Formula  Symmetry  System  Method  Remark  Result
rhombohedral RuCo  R-3m  +1.8% shear strain between [11-20] and [1-100]  DFT (PBEsol)  not the ground state  average nearest-neighbour interatomic distance 2.538 Å; min. Ru–1NN distance 2.538 Å; longest Ru–X distance (X = first-shell neighbor) 2.601 Å
tetragonal In3GaTe4  I422  -2.4% uniaxial strain along [001], other dimensions held  DFT (PBEsol)  -  average nearest-neighbour interatomic distance 2.972 Å; min. Ga–1NN distance 3.426 Å; longest Ga–X distance (X = first-shell neighbor) 3.428 Å